Calculated properties

Q: What does LDA give for SeTeZr (C2/m)?
A: The DOS within ~0.2 eV of EF is 0.162 states/eV per atom.

Task: estimate the mTASK result for SnReS4 (tin rhenium sulfide) (P3m1).
Answer: DOS within ~0.2 eV of EF 0.241 states/eV per atom

Task: estimate the revTPSS result for Nb2Co3Al3 intermetallic (P4mm).
Answer: DOS within ~0.2 eV of EF 0.713 states/eV per atom

Q: What does r2SCAN give for MgCoPt2B (magnesium cobalt platinum boride) (P4/mmm) (cell parameters taken from MgCoNi2B) (remark: doubtful: the average over energy may be far from the value at the Fermi level itself, and can even change the other way)?
A: The DOS within ~0.2 eV of EF is 0.185 states/eV per atom.

Task: estimate the mBEEF result for Al3As2InN2 (Cm) (remark: doubtful: the average over energy may be far from the value at the Fermi level itself, and can even change the other way).
Answer: DOS within ~0.2 eV of EF 0.045 states/eV per atom

Q: What does PBEsol give for Ni2AgAl4 intermetallic (R-3m)?
A: The DOS within ~0.2 eV of EF is 0.439 states/eV per atom, the Voigt–Reuss–Hill shear modulus is 25.09 GPa, the Young's modulus (Voigt–Reuss–Hill average) is 69.57 GPa, the elastic stiffness constant C11 is 114.5 GPa, the elastic stiffness constant C12 is 92.67 GPa and the elastic stiffness constant C13 is 83.56 GPa.

Q: What does r2SCAN+rVV10 give for Zr5MnRh4 intermetallic (P4/mmm) (remark: doubtful)?
A: The DOS within ~0.2 eV of EF is 0.722 states/eV per atom.

Q: What does BEEF-vdW give for TiVB2 (titanium vanadium boride) (Pmc21) (pressurized to 5 GPa)?
A: The DOS within ~0.2 eV of EF is 0.437 states/eV per atom.

Q: What does WC give for HfCu2 intermetallic (I4/mmm)?
A: The DOS within ~0.2 eV of EF is 0.489 states/eV per atom and the mean Fermi velocity ⟨vF⟩ is 2.747 10⁵ m/s.

Q: What does optB88-vdW give for CrPt6As (P4/mmm)?
A: The DOS within ~0.2 eV of EF is 1.105 states/eV per atom, the degree of spin polarisation around EF is 38.19 % and the largest atomic spin magnetic moment is 3.106 μB.

Q: What does HSE06 give for MnPt3Ni4 (P4/mmm) (remark: not the ground state)?
A: The DOS within ~0.2 eV of EF is 0.370 states/eV per atom, the degree of spin polarisation around EF is -41.65 % and the largest atomic spin magnetic moment is 3.920 μB.

Q: What does PBEsol give for SrIrPd (Imma) (on the lattice of SrIrNi)?
A: The DOS within ~0.2 eV of EF is 0.563 states/eV per atom, the Voigt–Reuss–Hill shear modulus is 74.15 GPa, the Young's modulus (Voigt–Reuss–Hill average) is 197.5 GPa, the ν (Hill average) is 0.332, the polycrystalline P-wave velocity is 4.890 km s⁻¹ and the shear sound speed (polycrystalline) is 2.454 km s⁻¹.

Q: What does PBEsol+SOC give for MnCo2Mg3 intermetallic (P4/mmm)?
A: The DOS within ~0.2 eV of EF is 1.168 states/eV per atom, the largest atomic spin magnetic moment is 3.620 μB and the magnitude of the largest atomic orbital magnetic moment is 0.105 μB.

Q: What does optB88-vdW give for Zr5MoSi4 (P4/m)?
A: The DOS within ~0.2 eV of EF is 0.493 states/eV per atom.

Task: estimate the MS1 result for TaNbAgCo3 intermetallic (R3m) (remark: doubtful: the average over energy may be far from the value at the Fermi level itself, and can even change the other way).
Answer: DOS within ~0.2 eV of EF 0.856 states/eV per atom

Q: What does PBEsol give for P4SbY5 (R-3m) (-1.5% isotropic strain within the (10-10) plane)?
A: The DOS within ~0.2 eV of EF is 0.176 states/eV per atom, the strain energy Es is 5.464 meV atom⁻¹ and the average in-plane stress (tensile positive) is -2.539 GPa.

Task: estimate the BEEF-vdW result for LiNbPt2 (P4/mmm) (+2% biaxial strain in the (001) plane, other dimensions held).
Answer: DOS within ~0.2 eV of EF 0.668 states/eV per atom, mean Fermi velocity ⟨vF⟩ 4.848 10⁵ m/s, strain energy Es 11.38 meV atom⁻¹ and average in-plane stress (tensile positive) 5.139 GPa

Task: estimate the BEEF-vdW result for SnCd4Se4Te (R3m) (+0.8% biaxial strain in the (0001) plane).
Answer: DOS within ~0.2 eV of EF 0.138 states/eV per atom

Task: estimate the SG4 result for Sr2CoGe (strontium cobalt germanide) (R3m).
Answer: DOS within ~0.2 eV of EF 1.035 states/eV per atom

Q: What does PBEsol give for Nb2Ru5Al (Pmmm) (on the lattice of Nb2Ru5Co)?
A: The DOS within ~0.2 eV of EF is 0.913 states/eV per atom.

Task: estimate the PBEsol result for B2N4PSc3 (I-4m2) (cell parameters taken from B2Al3N4P).
Answer: DOS within ~0.2 eV of EF 0.053 states/eV per atom

Q: What does PBEsol give for TiTa7 (P4/mmm)?
A: The DOS within ~0.2 eV of EF is 1.530 states/eV per atom.

Task: estimate the r2SCAN+D3(BJ) result for C2CuN2Se2 (C2/m) (pressurized to 1 GPa) (remark: doubtful).
Answer: DOS within ~0.2 eV of EF 0.258 states/eV per atom and largest atomic spin magnetic moment 0.196 μB

Task: estimate the LDA result for TiSnPtSe6 (P3m1) (-1% uniaxial strain along [1-100]).
Answer: DOS within ~0.2 eV of EF 0.215 states/eV per atom, strain energy Es 0.701 meV atom⁻¹ and σ (uniaxial, tension positive) -1.051 GPa

Task: estimate the r2SCAN+rVV10 result for Ba2InP2 (barium indium phosphide) (Cmc21) (+1.5% isotropic strain within the (001) plane) (remark: doubtful).
Answer: DOS within ~0.2 eV of EF 0.294 states/eV per atom

Task: estimate the r2SCAN result for AsBiSb2Sc4 (P2/m) (pressurized to 1.5 GPa).
Answer: DOS within ~0.2 eV of EF 0.143 states/eV per atom

Task: estimate the PBEsol result for TiFeSi (titanium iron silicide) (P63/mmc) (cell parameters taken from TiFeGe).
Answer: DOS within ~0.2 eV of EF 0.923 states/eV per atom

Task: estimate the TPSS result for Zr3In2Ga (P4/mmm).
Answer: DOS within ~0.2 eV of EF 0.719 states/eV per atom

Q: What does r2SCAN+SOC give for Pd4Co5 intermetallic (I4/mmm) (FM state)?
A: The DOS within ~0.2 eV of EF is 0.773 states/eV per atom, the largest atomic spin magnetic moment is 2.064 μB and the magnitude of the largest atomic orbital magnetic moment is 0.079 μB.

Q: What does r2SCAN give for FeCo2Sn intermetallic (P4/mmm)?
A: The DOS within ~0.2 eV of EF is 0.240 states/eV per atom, the mean Fermi velocity ⟨vF⟩ is 6.628 10⁵ m/s, the degree of spin polarisation around EF is 20.32 % and the largest atomic spin magnetic moment is 3.161 μB.

Q: What does r2SCAN-L give for La2HfRh4Ge3 (lanthanum hafnium rhodium germanide) (P-4m2) (+2% biaxial strain in (100), no Poisson relaxation)?
A: The DOS within ~0.2 eV of EF is 0.555 states/eV per atom.

Task: estimate the PBEsol result for TiCuB (titanium copper boride) (P-3m1).
Answer: DOS within ~0.2 eV of EF 0.473 states/eV per atom